formula & symmetry & method & calculated direct QP gap (G₀W₀+SOC) [eV] & calculated ΔEg (direct minus fundamental, SOC-corrected G0W0) [eV] \\
\hline
AlSiTe & R-3m & G₀W₀@r2SCAN (with r2SCAN's spin-orbit coupling added) & 2.18 & 0.39 \\
CaIrO3-type alumina & Cmcm, No. 63 & G₀W₀@r2SCAN & 7.87 & 0.00 \\
magnesium mercury cadmium selenide MgHgCd₂Se₄ & I4̄2m, No. 121 & G₀W₀@r2SCAN (with r2SCAN's spin-orbit coupling added) & 1.77 & 0.00 \\
In2TeSe & P-6m2 & G₀W₀@r2SCAN (with r2SCAN's spin-orbit coupling added) & 0.80 & 0.00 \\
XeTe2O2F10 & P21/c & G₀W₀@r2SCAN (with r2SCAN's spin-orbit coupling added) & 6.22 & 0.02 \\
SrZnO2 & Pnma & G₀W₀@r2SCAN (with r2SCAN's spin-orbit coupling added) & 4.47 & 0.00 \\
TlGeI₃ & Pnma, No. 62 & G₀W₀@r2SCAN (with r2SCAN's spin-orbit coupling added) & 2.75 & 0.08 \\
InSiSe₃ & P3̄1m, No. 162 & G₀W₀@r2SCAN (with r2SCAN's spin-orbit coupling added) & 2.19 & 0.33 \\
YAsP₄ & P2₁/m, No. 11 & G₀W₀@r2SCAN (with r2SCAN's spin-orbit coupling added) & 1.28 & 0.46 \\
magnesium mercury selenide Mg₃Hg₂Se₅ & Imm2, No. 44 & G₀W₀@r2SCAN (with r2SCAN's spin-orbit coupling added) & 2.19 & 0.00 \\
ZnGa₂GeN₄ & I4̄2m, No. 121 & G₀W₀@r2SCAN (with r2SCAN's spin-orbit coupling added) & 3.23 & 0.00 \\
Ag₂Al₂Te₃Se & C2, No. 5 & G₀W₀@r2SCAN (with r2SCAN's spin-orbit coupling added) & 2.17 & 0.00 \\
Ge₂SiS₆ & C2/c, No. 15 & G₀W₀@r2SCAN (with r2SCAN's spin-orbit coupling added) & 3.49 & 0.16 \\
silver cadmium aluminum telluride AgCdAlTe₃ & P4̄, No. 81 & G₀W₀@r2SCAN (with r2SCAN's spin-orbit coupling added) & 1.76 & 0.00 \\
BeSnAsP & Cc, No. 9 & G₀W₀@r2SCAN (with r2SCAN's spin-orbit coupling added) & 1.66 & 0.12 \\
perovskite calcium stannate & - & G₀W₀@r2SCAN (with r2SCAN's spin-orbit coupling added) & 4.89 & 0.11 \\
hexagonal barium titanate & - & G₀W₀@r2SCAN (with r2SCAN's spin-orbit coupling added) & 3.54 & 0.00 \\
cubic magnesium nitride & - & G₀W₀@r2SCAN & 3.29 & 0.00 \\
lithium bismuth sulfide LiBiS₂ & R3̄m, No. 166 & G₀W₀@r2SCAN (with r2SCAN's spin-orbit coupling added) & 1.43 & 0.00 \\
IrS4 & C2/m & G₀W₀@r2SCAN (with r2SCAN's spin-orbit coupling added) & 2.01 & 0.02 \\
barium strontium oxide Ba₃Sr₄O₇ & Immm, No. 71 & G₀W₀@r2SCAN (with r2SCAN's spin-orbit coupling added) & 4.47 & 0.02 \\
barium indium oxide BaIn₂O₄ & P2₁/c, No. 14 & G₀W₀@r2SCAN (with r2SCAN's spin-orbit coupling added) & 3.09 & 0.00 \\
cadmium beryllium telluride Cd₄BeTe₅ & R3m, No. 160 & G₀W₀@r2SCAN (with r2SCAN's spin-orbit coupling added) & 1.68 & 0.00 \\
MgZn3S4 & I-42m & G₀W₀@r2SCAN (with r2SCAN's spin-orbit coupling added) & 4.08 & 0.00 \\